Y on the Hf site next to a vacancy on the O sublattice (Y_Hf–V_O) in ferroelectric orthorhombic hafnia (charge 0, spin 1/2, on the O site with 3 Hf at a mean 2.10 Å, about C1 symmetry, nucleus: Hf with 6 O at 2.02 to 2.22 Å, 3.57 Å from the atom with the most spin) was studied in DD-PBE0 on HSE06 geometries (remark: the electron may be partly the host's own), where its Voronoi spin population of the atom equals 0.164 electrons.
Within r2SCAN on HSE06 geometries, Rh on the Si site (Rh_Si) in 4H-silicon carbide (4H polytype, charge 0, spin 1/2, on the hexagonal site of Si, about Cs symmetry, nucleus: C with 3 Si at 1.84 to 1.85 Å and 1 Rh at 2.06 Å, 2.06 Å from the atom with the most spin) is found to have a Voronoi spin population of the atom of 0.190 electrons.